First-principles data

Q: What does BEEF-vdW give for HfTiZr<sub>2</sub>O<sub>2</sub> in #6?
A: The volume is 15.2 Å³ per atom.

Q: What does PBEsol give for ordered Ga<sub>0.75</sub>Al<sub>0.25</sub>As in #156?
A: The volume is 23.0 Å³ per atom.

Q: What does PET-OMAD-S (machine-learned potential) give for Sc<sub>2</sub>HfIn<sub>3</sub> in #123?
A: The volume is 21.3 Å³ per atom.

Q: What does r2SCAN+D3(BJ) give for Zr<sub>2</sub>GaN in #166?
A: The volume is 15.8 Å³ per atom.